PBEsol gives CaSnTi2O6 (Pmm2) (remark: doubtful) a m$_e$* of 1.05 m0.
WC predicts that HgZn3S4 (P3m1) (+3.38% shear strain between [1-100] and [11-20]) has a m$_e$* of 0.13 m0.
PBEsol gives YSc$_2$InN$_4$ (R-3m, rhombohedral) (-1.2% uniaxial strain along [0001]) a m$_e$* of 0.38 m0.
SCAN gives h-boron nitride (-0.8% uniaxial strain along [1-100]) a m$_e$* of 0.53 m0.
PBEsol gives ordered PbHf$_{0.5}$Ti$_{0.5}$O$_3$ (P4/mmm, tetragonal) (remark: doubtful) a m$_e$* of 0.26 m0.
LDA predicts that YGa$_2$N$_3$ (P-3m1, trigonal) has a m$_e$* of 0.30 m0.
r2SCAN predicts that BaB$_2$ZrO$_6$ (R-3, rhombohedral) has a m$_e$* of 1.39 m0.
PBEsol gives ordered Sn$_{0.5}$Si$_{0.5}$C (P3m1, trigonal) a m$_e$* of 0.37 m0.
rev-vdW-DF2 predicts that BiSb$_3$Se$_3$Te$_3$ (R3m, rhombohedral) (remark: doubtful: the gap is so narrow that the bands may be inverted) has a m$_e$* of 0.16 m0.
PBEsol gives CaLa$_2$TiO$_6$ (P2$_1$/c, monoclinic) (remark: doubtful: the differences between the cells may be largely numerical noise or rounding) a m$_e$* of 1.68 m0.
PBE+D3(BJ) predicts that TaVO5 (P21/m) (+2.4% shear strain between [100] and [010]) (remark: doubtful: the cell may not be fully relaxed) has a m$_e$* of 1.70 m0.
r2SCAN gives LuTa$_3$O$_9$ (P2$_1$/m, monoclinic) a m$_e$* of 1.02 m0.
r2SCAN gives TiSi2C3 (P3m1) a m$_e$* of 0.94 m0.
PBE+D3(BJ) gives MgZnO2 (Cm) a m$_e$* of 0.27 m0.
GLLB-SC gives GaAlO$_3$ (P2$_1$, monoclinic) a m$_e$* of 0.47 m0.
PBE+D4 predicts that ordered CsCl$_{0.25}$Br$_{0.75}$ (Cmmm, orthorhombic) (-1% biaxial strain in the (001) plane) has a m$_e$* of 0.33 m0.
LDA predicts that BaSrOSe (P4/mmm, tetragonal) (remark: doubtful) has a m$_e$* of 0.36 m0.
optB88-vdW gives ordered ScGa$_{0.5}$Al$_{0.5}$O$_3$ (P-6m2, hexagonal) a m$_e$* of 0.58 m0.
Measurements on CaO (phase not stated) find an electron mass of 0.68 m_e (700 to 800 K, polaron, Hall mobility). LDA predicts that CaO (calcium oxide) has a m$_e$* of 0.56 m0.
PBEsol gives Cd$_5$ZnS$_5$Se (P2, monoclinic) a m$_e$* of 0.11 m0.
rev-vdW-DF2 gives ordered WS$_{0.75}$Se$_{1.25}$ (P3m1, trigonal) (remark: doubtful) a m$_e$* of 0.44 m0.
PBEsol gives GeSi$_2$O$_6$ (C222, orthorhombic) (-1% biaxial strain in the (100) plane) a m$_e$* of 0.55 m0.
PBEsol gives YAlGa$_2$N$_4$ (I-4, tetragonal) (+0.8% uniaxial strain along [001]) a m$_e$* of 0.26 m0.
PBE+SOC gives 3C-aluminum nitride a m$_e$* of 0.37 m0.